Calculated properties

Task: estimate the HSE06 (relaxed in HSE06) result for F at an interstitial site in amorphous In-Ga-Zn oxide (In:Ga:Zn = 3:1:2 at. ratio) (fluoride site at q = -1, F–In bond lengths 2.07 and 2.11 Å, Fermi level at the CBM, referenced to ½F2) (remark: a learned potential made the glass; not checked against measurements; one site in one model).
Answer: energy of formation for charge state -1 -3.18 eV

Q: What does RPBE//rev-vdW-DF2 give for Ti(CH3CH(CH3)O) adsorbed on Si/Ti-terminated C54-TiSi2(131) (axes a < b < c) (remark: the same calculation in rev-vdW-DF2 missed its lab check)?
A: The ΔE_f [Ti(s), CH4(g), H2O(g), H2(g) reference] is 1.06 eV.

Q: What does rev-vdW-DF2 give for CH3CHC adsorbed on Al/Co-terminated CoAl(110) (remark: this method missed its lab check)?
A: The E_form using CH4 gas and H2 gas as references is 2.20 eV.

Task: estimate the optB88-vdW//rev-vdW-DF2 result for BH2 adsorbed on Mo(110) precovered with 5.3 Cl per nm² (1.12 nm² cell) (remark: the same calculation in rev-vdW-DF2 missed its lab check on clean surfaces; the layer rearranges into a higher form than its reference, and a lower one may exist).
Answer: E_form using BH3 gas and H2 gas as references -1.95 eV and adsorption energy difference from the bare surface (positive if weaker) 0.36 eV